r2SCAN+rVV10 run on antiparallel bilayer of H-WTe2 on GaS with its upper layer shifted 7/12 of the cell's long diagonal from AbbA AcA stacking, sites lettered from the bottom, anions in capitals, strained to a common lattice, AbbA BaB is at 1/3 (remark: not checked against measurements) finished: stacking energy relative to AbbA BaB = 20.07 meV per unit cell, van der Waals gap (distance between facing atomic planes) = 3.513 Å, electrostatic potential of the top vacuum region relative to the bottom one = -20.4 mV